DFT results

## SiTeS (space group #14), vanadium atom occupying a silicon lattice site
r2SCAN+rVV10, against HSE06's band edges results
donor level below the CBM: 2.28 eV
EA − EV: 1.35 eV
distance of the deepest charge transition level from the closer band edge: 1.33 eV

## FeZn (space group #123)
DFT-r2SCAN results
V/N: 12.5 Å3/atom

## VTcOF₅·4H₂O (space group #4)
r2SCAN+U+rVV10 results
remark: the magnetic order is undecided
net spin moment: 0.05 μ_B/atom

## Ga₇AlO₁₂ (space group #2)
r2SCAN+rVV10 results
D_calc: 5.73 g/cm3
signed distance to the hull of all other phases (positive above): 2 meV atom⁻¹
cohesive energy Ec: 5.26 eV per atom